Relaxed structures from a DFT study of the reaction SiCl4* → SiCl3* + Cl* on Ru/Si-terminated CsCl-type RuSi(110) precovered with 6.2 Cl per nm²

They can include metastable forms and reference structures, such as a clean host or a free molecule. Learned potentials proposed many of the starting structures, and made any amorphous part.

A slab (Cl6Ru32Si32), relaxed in rev-vdW-DF2 with the first 32 atoms held:
70
Lattice="10.1525 0 0 -3.3842 9.5719 0 0 0 25" pbc="T T F"
Ru 0.846 1.196 6
Si 3.384 1.196 6
Ru 5.922 1.196 6
Si 8.46 1.196 6
Si 0 3.59 6
Ru 2.538 3.59 6
Si 5.076 3.59 6
Ru 7.614 3.59 6
Ru -0.846 5.982 6
Si 1.692 5.982 6
Ru 4.23 5.982 6
Si 6.768 5.982 6
Si -1.692 8.375 6
Ru 0.846 8.375 6
Si 3.384 8.375 6
Ru 5.922 8.375 6
Si 0 0 8.072
Ru 2.538 0 8.072
Si 5.076 0 8.072
Ru 7.614 0 8.072
Ru -0.846 2.393 8.072
Si 1.692 2.393 8.072
Ru 4.23 2.393 8.072
Si 6.768 2.393 8.072
Si -1.692 4.786 8.072
Ru 0.846 4.786 8.072
Si 3.384 4.786 8.072
Ru 5.922 4.786 8.072
Ru -2.538 7.179 8.072
Si 0 7.179 8.072
Ru 2.538 7.179 8.072
Si 5.076 7.179 8.072
Ru 0.864 1.186 10.061
Ru 5.934 1.19 10.097
Si 8.461 1.173 10.147
Ru 2.542 3.605 10.083
Ru 7.6 3.592 10.091
Ru -0.839 5.972 10.092
Ru 4.218 6.006 10.136
Ru 0.882 8.368 10.094
Ru 5.929 8.38 10.079
Si 3.385 1.206 10.157
Si 0.01 3.573 10.165
Si 5.083 3.603 10.207
Si 1.67 5.987 10.223
Si 6.765 6.002 10.188
Si -1.661 8.377 10.182
Si 3.397 8.367 10.231
Ru 2.553 0.083 12.121
Ru 9.277 2.338 12.082
Ru 4.171 2.408 12.124
Ru 0.772 4.757 12.143
Si 3.372 4.763 12.147
Ru -2.557 7.244 12.119
Ru 7.615 0.058 12.161
Si 6.717 2.416 12.186
Ru 6.018 4.806 12.18
Si 8.466 4.755 12.166
Ru 2.499 7.157 12.25
Si -3.321 9.545 12.249
Si 1.763 9.553 12.261
Si 1.656 2.422 12.365
Si 5.056 7.167 12.41
Si -0.058 7.132 12.456
Cl 9.081 0.638 14.238
Cl 4.084 0.738 14.208
Cl 1.319 3.497 14.363
Cl 5.494 5.939 14.361
Cl -1.202 7.121 14.398
Cl 2.401 7.158 14.611
